Simulation summary

Compound, Method, Remark, "Reaction energy relative to isolated adsorbed species, without coadsorbate interactions [eV]"
surface reaction MoHOCl₂_ads → MoOCl₂_ads + H_ads on single-crystal Mo(110), rev-vdW-DF2, this method puts whole depositions too far uphill; a pose with a barely broken bond is lower, -0.13